Calculated properties

formula	space group	system	experiment	method	remark	result
MgLa2VO6	No. 148	neutral Mg-on-La antisite defect (Mg_La), 30-atom cell	-	HISS	doubtful	calculated widest gap near the Fermi level 3.073 eV
KInO2	No. 166	Zn dopant on an In site (Zn_In), 1 in 7	-	DD-RSH-CAM	-	calculated widest gap near the Fermi level 3.578 eV; calculated gap between filled and empty levels 0.000 eV; net spin moment of the cell 1 μB; largest spin moment on one atom 0.189 μB
Mg2Zn5Te7	No. 44	neutral Zn monovacancy (V_Zn) (site 2 of 3), 28-atom cell	-	r2SCAN	doubtful: the moment doesn't fit the electron count, so bands are partly filled on this k-mesh	calculated widest gap near the Fermi level 1.640 eV; calculated gap between filled and empty levels 0.000 eV
In2Ga3Al3P8	No. 6	neutral Al monovacancy (V_Al) (site 1 of 3), 32-atom cell	-	HSE06	-	calculated widest gap near the Fermi level 1.641 eV; calculated gap between filled and empty levels 0.000 eV
BaPb2S3	No. 164	neutral Pb monovacancy (V_Pb), 24-atom cell	-	DSH	-	calculated widest gap near the Fermi level 1.151 eV; calculated gap between filled and empty levels 0.944 eV
ordered ZnS0.25Te0.75	No. 38	Sb dopant on a Te site (Sb_Te) (site 1 of 2), 1 in 12	-	r2SCAN+SOC	-	calculated widest gap near the Fermi level 0.557 eV; calculated gap between filled and empty levels 0.000 eV
Ge3As2P	C2/m	neutral Li interstitial, 36-atom cell	-	HSE06+D3(BJ)	-	calculated widest gap near the Fermi level 0.919 eV; calculated gap between filled and empty levels 0.000 eV
MgBi2O6	No. 136	Sb dopant on a Bi site (Sb_Bi), 12.5% Sb	undoped MgBi2O6 (P42/mnm): optical gap 1.8 eV (diffuse reflectance)	HISS	-	calculated widest gap near the Fermi level 2.478 eV; calculated gap between filled and empty levels 2.478 eV